First-principles data

Task: estimate the r²SCAN result for a (100)-oriented tetragonal In<sub>2</sub>Se<sub>5</sub> surface [I4/m, no. 87] (7.3 Å thin film).
Answer: electron affinity χ 4.09 eV

Q: What does PBEsol give for a (101)-oriented scheelite-type yttrium vanadate surface (4.6 Å thin film)?
A: The electron affinity χ is 3.55 eV.